Calculated properties

## Br4 Cl2 Fr2 Po1 [I4/mmm]
r2SCAN+rVV10 results
effective mass of electrons in the (001) plane: 0.45 m0
electron mass parallel to the c-axis: 0.83 m0